Calculations on monoclinic ordered Sb$_2$Te$_{1.25}$S$_{1.75}$ (#6) with PET-MAD-S 1.6+D3(BJ) (machine-learned potential) yield a heat of formation of -0.25 eV atom⁻¹.
With PBEsol, we obtain for a neutral missing Ti atom in rhombohedral TiHfCN (#160) (28-atom cell, from the pure elements) a formation energy E$_f$ of 5.95 eV.